r²SCAN with semicore states predicts that an O atom (bonded to 1 In, 1 Ga and 1 Zn at 1.85 to 2.07 Å) in amorphous InGaZnO4 (cooled at 3 K/ps) (defect-free, quenched sample 3) (remark: such values missed their lab check; a learned potential made the glass) has a quadrupole coupling C_Q of ¹⁷O of 5.22 MHz. DFT-HSE06 predicts that the F(i)-B(Si) associate in alpha-quartz silicon dioxide in P3221, no. 154 (charge -1, spin 1/2, about C1 symmetry, nucleus: O with 2 Si at 1.68 to 1.85 Å, 2.01 Å from the atom with the most spin) has a principal ¹⁷O hyperfine value (smallest in size) of 73.0 MHz, a principal ¹⁷O hyperfine value (middle in size) of 73.2 MHz, a principal ¹⁷O hyperfine value (largest in size) of -183 MHz and a core-polarization part of the isotropic ¹⁷O hyperfine coupling of 73.1 MHz.